DFT results

dissociation of adsorbed CH3OH into adsorbed CH3O and H on Ir(111) with 1.9 preadsorbed Cp ligands per nm², 1.61 nm² cell by optB88-vdW//rev-vdW-DF2 (remark: the same calculation in rev-vdW-DF2 missed its lab check on clean surfaces' barriers; the layer has a lower arrangement that the search missed) => E_a from the adsorbed reactant 0.67 eV, activation barrier for the back reaction starting from separately adsorbed products 0.70 eV
reaction Ta(CH3)3Cl2* → Ta(CH3)2Cl2* + CH3* on Al-terminated Al3Ta(110) precovered with 3.6 CH3CH(CH2)CH3 per nm², 1.4 nm² cell by rev-vdW-DF2 (remark: this method missed its lab check on clean surfaces' barriers; DFT didn't follow the whole path) => E_a from the adsorbed reactant 1.18 eV, E_TS relative to the gas-phase reactant 0.74 eV
the reaction Al(CH3)3* → Al(CH3)2* + CH3* on Mo(321) precovered with 7.2 Cl per nm², 1.11 nm² cell by RPBE//rev-vdW-DF2 (remark: an adsorbed state may be short-lived; the layer rearranges into a higher form than its reference, and a lower one may exist; the reactant is unbound in this method, so this means little) => E_a from the adsorbed reactant 0.05 eV
reaction AlCl* → Al* + Cl* on Al/Rh-terminated RhAl(110) precovered with 5.9 Cl per nm², 1.01 nm² cell by rev-vdW-DF2 (remark: this method missed its lab check on clean surfaces' barriers; an adsorbed state may be short-lived; only an estimate, as no saddle converged) => E_a from the adsorbed reactant 1.43 eV, activation barrier for the back reaction starting from separately adsorbed products 0.17 eV
the reaction Si3H8* → SiH3SiH2* + SiH3* on Si-terminated tetragonal WSi2(112) precovered with 14.5 F per nm², 1.24 nm² cell by r2SCAN+rVV10//rev-vdW-DF2 (remark: the same calculation in rev-vdW-DF2 missed its lab check on clean surfaces' barriers; the surface itself rearranges; the layer rearranges into a lower form than its reference; the layer has a lower arrangement that the search missed; counts from the reactant's rearranged layer; may include a further rebuilding of the surface; a lower path may have been missed; only an estimate, as no saddle converged) => E_a from the adsorbed reactant 2.51 eV
decomposition of surface-bound Rh(CH3C(O)CHC(CH2)O)(acac) to adsorbed rhodium mono(acetylacetonate) and adsorbed CH3C(O)CHC(CH2)O on the rhodium (100) surface, acac: acetylacetonate by optB88-vdW//rev-vdW-DF2 (remark: the same calculation in rev-vdW-DF2 missed its lab check; DFT didn't follow the whole path) => E_a from the adsorbed reactant 1.31 eV
the reaction SiH3N(CH3)2* → SiH2N(CH3)2* + H* on Si-terminated tetragonal MoSi2(112) precovered with 1.8 C6H6 per nm², 1.65 nm² cell by r2SCAN+rVV10//rev-vdW-DF2 (remark: the same calculation in rev-vdW-DF2 missed its lab check on clean surfaces' barriers; an adsorbed state may be short-lived; the barrier may be too high, as the path starts above the reactants' lowest state) => E_a from the adsorbed reactant 0.76 eV
surface reaction SiF(CH3)3_ads → SiF(CH3)2_ads + CH3_ads over W(110) by r2SCAN+rVV10//rev-vdW-DF2 (remark: the same calculation in rev-vdW-DF2 missed its lab check; a lower path, on which other bonds change too, may exist; only an estimate, as no saddle converged) => E_a from the adsorbed reactant 1.28 eV, E_TS relative to the gas-phase reactant 0.58 eV
surface reaction SiH3CH3* → SiH2CH3* + H* on silicon-terminated NiSi2(111) precovered with 5.2 CH2CHCH2/nm², 1.15 nm² cell by rev-vdW-DF2 (remark: this method missed its lab check on clean surfaces' barriers; the surface itself rearranges; the layer has a lower arrangement that the search missed; the search may have missed a lower arrangement of the layer) => E_a from the adsorbed reactant 1.39 eV, activation barrier for the back reaction starting from separately adsorbed products 1.76 eV
loss of one H atom from adsorbed CH3CH(CH3)NCH to the surface, forming CH3C(CH3)NCH* and H*, on Al-terminated NiAl(100) by RPBE//rev-vdW-DF2 => E_a from the adsorbed reactant 1.08 eV
splitting of surface-bound N2H4 into 2 surface-bound NH2 fragments on the (10-15) face of ruthenium already carrying 5.9 C2H5 per square nanometer, 1.35 nm² cell by RPBE//rev-vdW-DF2 (remark: the layer has a lower arrangement that the search missed; the layer rearranges into a higher form than its reference, and a lower one may exist; the search may have missed a lower arrangement of the layer; the reactant is unbound in this method, so this means little) => E_a from the adsorbed reactant 0.75 eV
reaction Si3H8* → SiH3SiH2SiH2* + H* on Si-terminated CoSi2(111) precovered with 2.7 Me-amd per nm², 1.49 nm² cell, Me-amd: N,N'-dimethylacetamidinate by rev-vdW-DF2 (remark: this method missed its lab check on clean surfaces' barriers; the layer has a lower arrangement that the search missed) => E_a from the adsorbed reactant 0.74 eV, E_TS relative to the gas-phase reactant 0.23 eV
reaction HfCp(NH)Cl* → Hf(NH)Cl* + (Cp)* on Hf/N-terminated HfN(100) by optB88-vdW//rev-vdW-DF2 (remark: the same calculation in rev-vdW-DF2 missed its lab check; the barrier may be too low, as DFT didn't follow the whole path; a much lower path may exist; DFT didn't follow the whole path) => E_a from the adsorbed reactant 1.35 eV
reaction Si(CH3)3(OCH(CH2N(CH3)2)(CH3))* → Si(CH3)2(OCH(CH2N(CH3)2)(CH3))* + CH3* on Cu(111) by optB88-vdW//rev-vdW-DF2 (remark: the same calculation in rev-vdW-DF2 missed its lab check) => E_a from the adsorbed reactant 1.86 eV, E_TS relative to the gas-phase reactant 0.70 eV
the reaction Hf(CH3)2* → Hf(CH3)* + CH3* on Si-terminated HfSi(210) (axes b < c < a) by optB88-vdW//rev-vdW-DF2 (remark: the same calculation in rev-vdW-DF2 missed its lab check) => E_a from the adsorbed reactant 1.37 eV
CH3NH2* dissociation into CH3* and NH2* on the Si/Ti-terminated Ti5Si3(0001) surface by optB88-vdW//rev-vdW-DF2 (remark: the same calculation in rev-vdW-DF2 missed its lab check; the program warned about an electronic state) => E_a from the adsorbed reactant 1.24 eV, E_TS relative to the gas-phase reactant -0.20 eV
SiH3N(CH3)2(ads) → N(CH3)2(ads) + SiH3(ads) on NbSi2(10-12) (Si termination, Si precoverage 13.7 nm⁻²), 1.53 nm² cell by optB88-vdW//rev-vdW-DF2 (remark: the same calculation in rev-vdW-DF2 missed its lab check on clean surfaces' barriers; the surface itself rearranges; the layer has a lower arrangement that the search missed) => E_a from the adsorbed reactant 0.56 eV
SiBrCl3* → SiBrCl2* + Cl* step on ZrSi2(021) with Si termination and axes c < a < b by RPBE//rev-vdW-DF2 (remark: DFT didn't follow the whole path; the reactant is unbound in this method, so this means little) => E_a from the adsorbed reactant 0.62 eV
the reaction Zr(CH3CH(CH2)CH3)F3* → Zr(CH3C(CH2)CH3)F3* + H* on Al-terminated D023-ZrAl3(110) by RPBE//rev-vdW-DF2 (remark: the barrier may be too low, as DFT didn't follow the whole path) => E_a from the adsorbed reactant 0.41 eV
the reaction AlI3* → AlI2* + I* on Al/Sc-terminated Al3Sc(111) precovered with 2.5 (MeCp) per nm², 2.03 nm² cell by r2SCAN+rVV10//rev-vdW-DF2 (remark: the same calculation in rev-vdW-DF2 missed its lab check on clean surfaces' barriers; the surface itself rearranges; it may split as it lands; may include a further rebuilding of the surface) => E_a from the adsorbed reactant 0.10 eV
surface reaction Si3H8* → SiH3SiH2SiH2* + H* on CsCl-type RuSi (110), Ru/Si-terminated, carrying 14.4 Si per nm² beforehand, 0.97 nm² cell by rev-vdW-DF2 (remark: this method missed its lab check on clean surfaces' barriers) => E_a from the adsorbed reactant 0.71 eV, E_TS relative to the gas-phase reactant 0.18 eV
CH3NH2(ads) → CH3NH(ads) + H(ads) on Al/Cu-terminated θ-CuAl2(101) by rev-vdW-DF2 (remark: this method missed its lab check) => E_a from the adsorbed reactant 0.98 eV, E_TS relative to the gas-phase reactant -0.08 eV
loss of one H atom from adsorbed CH4 to the surface, forming CH3* and H*, on Al-terminated Ni2Al3(10-11) by r2SCAN+rVV10//rev-vdW-DF2 (remark: the same calculation in rev-vdW-DF2 missed its lab check) => E_a from the adsorbed reactant 1.14 eV, E_TS relative to the gas-phase reactant 1.00 eV
the reaction SiH2Cl2* → SiHCl2* + H* on Si-terminated PtSi(011) (axes b < a < c) precovered with 6.3 Cl per nm², 1.58 nm² cell by rev-vdW-DF2 (remark: this method missed its lab check on clean surfaces' barriers; the surface itself rearranges) => E_a from the adsorbed reactant 0.95 eV, activation barrier for the back reaction starting from separately adsorbed products 0.85 eV, E_TS relative to the gas-phase reactant 0.67 eV
the reaction Ru(C2H5)Cl(CO)3* → Ru(C2H4)Cl(CO)3* + H* on Al/Ru-terminated RuAl(110) by optB88-vdW//rev-vdW-DF2 (remark: the same calculation in rev-vdW-DF2 missed its lab check; a ligand is bound by another atom than usual) => E_a from the adsorbed reactant 1.45 eV
elementary step Mo(NH3)P(PF3)2* → Mo(NH3)P(PF3)* + PF3* on the Mo/N termination of β-Mo2N(001) by RPBE//rev-vdW-DF2 (remark: only an estimate, as no saddle converged) => E_a from the adsorbed reactant 1.33 eV
the reaction SiH3CH3* → SiH2CH3* + H* on Si-terminated MnP-type RhSi(011) (axes b < a < c) precovered with 12.6 Si per nm², 1.58 nm² cell by RPBE//rev-vdW-DF2 (remark: the search may have missed a lower arrangement of the layer; the reactant is unbound in this method, so this means little) => E_a from the adsorbed reactant 0.72 eV
the reaction Si3H8* → SiH3SiH2SiH2* + H* on Co/Si-terminated CoSi(100) precovered with 8.5 Cl per nm², 1.17 nm² cell by rev-vdW-DF2 (remark: this method missed its lab check on clean surfaces' barriers; the surface itself rearranges; it may split as it lands; the layer rearranges into a higher form than its reference, and a lower one may exist) => E_a from the adsorbed reactant 0.95 eV
formation of NiCl* and Cl* from NiCl2* on the Ni/Si-terminated NiSi(111) slab with H preadsorbed at an areal density of 2.6 nm⁻², 1.16 nm² cell by RPBE//rev-vdW-DF2 (remark: the layer rearranges into a higher form than its reference, and a lower one may exist; it may split as it lands) => E_a from the adsorbed reactant 0.50 eV
dissociation of adsorbed Ta(N(CH3)2)5(NH3) into adsorbed Ta(N(CH3)2)4(NH3) and adsorbed N(CH3)2 on N-terminated ε-TaN(10-11) by rev-vdW-DF2 (remark: this method missed its lab check) => E_a from the adsorbed reactant 0.00 eV
NH3* → NH2* + H* on N-precovered, Si-terminated TaSi2(10-12) (7.9 N/nm²), 1.53 nm² cell by r2SCAN+rVV10//rev-vdW-DF2 (remark: the same calculation in rev-vdW-DF2 missed its lab check on clean surfaces' barriers; the surface itself rearranges; the barrier may be too high, as the path starts above the reactants' lowest state; the layer rearranges into a higher form than its reference, and a lower one may exist; the search may have missed a lower arrangement of the layer; may include a further rebuilding of the surface) => E_a from the adsorbed reactant 1.41 eV, activation barrier for the back reaction starting from separately adsorbed products 2.57 eV